{"compound": "a Ge dangling bond (backed by two Si and one Ge) near the interface of SiO2 on relaxed Si0.5Ge0.5(001)", "system": "0.5 Å into the Si0.5Ge0.5 from interface 2, total charge 0, reaction: Ge-H + H2O → Ge-OH + H2", "method": "r2SCAN", "remark": "one path at one site in one model; the products have a lower arrangement; not checked against measurements", "final-state energy minus the summed energies of the separate neutral passivated site and gas-phase H2O molecule [eV]": 0.83}